{"compound": "In2O3 in the Ia-3 structure with 3.12% substitution of In by Ga (9.5×10²⁰ cm⁻³)", "system": "periodic array of neutral dopants, site beside 6 O, at the undoped r2SCAN lattice, site symmetry -3, no spin-orbit coupling", "method": "HSE06 on r2SCAN geometries", "remark": "not checked against measurements; another form is close in energy, and other methods may prefer it", "CB group velocity divided by that of the pristine host, corrected for supercell folding and taken at the level one electron per impurity atom would reach": 1, "spectral weight of the unfolded conduction band at the level corresponding to one electron per dopant [%]": 100, "Ga-derived fraction of the conduction band (CB) at the nominal Fermi level for one electron per impurity [%]": 1.4, "contribution of the replaced host atom to the conduction band before doping, at the Fermi level for one electron per dopant [%]": 1.7}